{"compound": "Cu2Sc2Ge3", "space_group": "#63", "method": "r2SCAN meta-GGA", "d_NN(Cu–Ge) [Å]": 2.38, "d_NN(Sc–Ge) [Å]": 2.83}
{"compound": "Mn2FeGe5", "space_group": "P-4n2", "method": "r2SCAN meta-GGA", "d_NN(Mn–Ge) [Å]": 2.40, "d_NN(Fe–Ge) [Å]": 2.41}